Calculated properties

| compound | symmetry | system | theory | result | measured |
|---|---|---|---|---|---|
| 2H-SnS2 | P-3m1 | at 1 GPa | PBE+D3(BJ) | change in volume -3.059 % | - |
| antifluorite lithium telluride | - | - | GW (G0W0@PBE) | calculated band gap 3.8 eV | - |
| CuAl2-type CuIn2 | I4/mcm | - | MACE-MPA-0 (machine-learned potential) | lowest optical phonon at the zone centre (negative if imaginary) 60.80 cm⁻¹ | - |
| wurtzite ZnS | P63mc | +2.4% uniaxial strain along [0001] | Stillinger-Weber (force field) | energy relative to the unstrained cell 2.152 meV/atom; uniaxial stress, positive in tension 1.494 GPa | - |
| KLaTe2 | R-3m | - | WC | calculated band gap 1.5 eV | - |
| Ga₂AlN₃ | I4̄m2 | - | DFT-r2SCAN | volume 11 Å³/atom | - |
| MgZnO₂ | P6̄m2 | -2% (0001) biaxial strain | rigid-ion Morse (force field) | volume 11 Å³/atom | - |
| rock-salt barium selenide | - | -1% [111] uniaxial strain | WC | calculated band gap 1.8 eV | unstrained BaSe (Fm-3m): band gap = 3.7 eV |